DFT results

amorphous In-Zn mixed oxide with a molar In-to-Zn ratio of 1:5, H atom (neighbours Zn at 1.73 Å (which has 4 O), Zn at 1.76 Å (4 O); nearest O at 2.44 and 2.47 Å) at interstitial H (charge 0; as H on metal; nearest metals Zn at 1.7 Å, Zn at 1.8 Å, Zn at 2.9 Å, Zn at 3.2 Å and Zn at 3.2 Å)
functional: DFT-r2SCAN
remark: a learned potential made the glass; this form is never the stable one in HSE06
spin-up minus spin-down s-electron count in the atomic PAW sphere: 0.146 electrons

Ge(100)(2×1)-Cl, one Cl atop each dimer atom, etch step (*Ge)2(*GeCl)GeCl + H(g) → (*Ge)(*GeCl)GeHCl + *Ge• (H• breaking the Ge-Ge back bond), 1.28 nm² cell
functional: r2SCAN+rVV10
remark: its electronic state is in doubt
ΔE_ZPE for the reaction, from isolated reactants to product: 0.19 eV